Formula & Symmetry & Method & Result \\
\hline
Ca$_{2}$AsH & P4/nmm & HSE06 & energy of formation -1.03 eV/atom \\
ordered Ga$_{0.5}$Al$_{0.5}$Sb & Cm & MACE-MPA-0 (machine-learned potential) & lowest optical phonon at the zone centre (negative if imaginary) 44.31 cm⁻¹ \\
Ca$_{3}$Ni$_{7}$SiGe & R3m & PBEsol & density of states within about 0.4 eV of the Fermi level 0.586 states/eV per atom \\
In$_{3}$AlN$_{2}$P$_{2}$ & Pmm2 & r2SCAN & volume 18.7 Å³/atom \\